Computed values

Q: What does scalar-relativistic Hartree-Fock give for the Kr–Kr pair (neutral atoms, isolated) (lowest electronic state found, head-on collision, by centre-of-mass energy) (remark: the same calculation in r2SCAN missed its lab check on noble gases' repulsion below 80 eV)?
A: The r_min at 1 eV is 2.757 Å, the r_min at 3 eV is 2.398 Å, the r_min at 10 eV is 1.989 Å, the r_min at 30 eV is 1.589 Å, the r_min at 100 eV is 1.181 Å and the r_min at 300 eV is 0.878 Å.

Task: estimate the r2SCAN+rVV10 result for the reaction O-H* + Si(nBu)(OH)3 → O-Si(nBu)(OH)2* + H2O (Si(nBu)(OH)3 = butyltrihydroxysilane) on amorphous Al2O3 with 7.2×10¹⁴ OH/cm² (1.11 nm² cell) (remark: not checked against measurements; one patch of a glass that a learned potential made; the slab has a lower form).
Answer: reaction energy from the separated reactants to the adsorbed products -1.56 eV, reaction energy from the separated reactants to the separated products -0.79 eV and desorption energy of the gaseous by-product 0.77 eV

Q: What does PBEsol + Boltzmann transport with a constant mean free path give for AgCu4Zr (space group F-43m) (r2SCAN structure) (remark: the same calculation in r2SCAN missed its lab check; the mean Hall coefficient's sign depends on the scattering that is assumed)?
A: The ordinary Hall coefficient for ωcτ ≪ 1 at 295 K (RH < 0 for electrons) is 0.995 ×10⁻¹⁰ m³/C.

Task: estimate the HSE06 result for vanadium (V, which isn't a vacancy) on Ga's site in InGaZnO4 (space group P2/m) (with its cations ordered, net spin 0 μB at charge +2 and 1 μB at charge +1).
Answer: (+/2+) CTL above the VBM 1.54 eV and (+/2+) CTL below the CBM 1.48 eV

Task: estimate the optB88-vdW//rev-vdW-DF2 result for the reaction Mo((CH3)3CN)2(N(CH3)2)2(g) + 3 H2(g) → Mo(s) + 4 HCN(g) + 8 CH4(g) (remark: this method missed its lab check, putting depositions too far uphill).
Answer: reaction energy (electronic) 2.26 eV, Gibbs free energy of reaction at 200 °C and 1 bar partial pressure of each gas -3.94 eV, Gibbs free energy of reaction at 300 °C and 1 bar partial pressure of each gas -5.15 eV and Gibbs free energy of reaction at 400 °C and 1 bar partial pressure of each gas -6.35 eV

Q: What does r2SCAN+rVV10 give for a Si dangling bond (backed by three Si, a centre of the Pb family) near the interface of SiO2 on pseudomorphic Si0.75Ge0.25(110) with the in-plane lattice constant of Si (0.9 Å into the Si0.75Ge0.25 from interface 1, total charge 0, reaction: Si• + H2 → Si-H + H) (remark: one path at one site in one model; the released atom ends up bonded, not free; the products have a lower arrangement; the same calculation in HSE06 missed its lab check)?
A: The activation energy for the reverse reaction, Ea,r is 0.65 eV.

Q: What does LAK give for Al7Au3Lu (space group R-3c) (r2SCAN structure)?
A: The ⟨vF⟩ is 7.30 ×10⁵ m/s.

Task: estimate the ωB97M-V/SMD//B3LYP-D4 with 12 explicit outer waters result for the aqueous half-reaction [MoO2F2(H2O)2] + e⁻ ⇌ [MoOF2(OH)2]⁻ + H2O (remark: the method's mean absolute error on like measurements is 0.19 V).
Answer: standard potential E° vs. SHE 0.11 V